Within HSE06 + SOC, hole transport in Zn2Ge2AsP3 (space group C2) is found to have a max. power factor/τ (T = 300 K) of 12 ×10¹⁰ W/(m K² s), a max. power factor/τ (T = 600 K) of 39 ×10¹⁰ W/(m K² s) and a max. power factor/τ (T = 900 K) of 72 ×10¹⁰ W/(m K² s).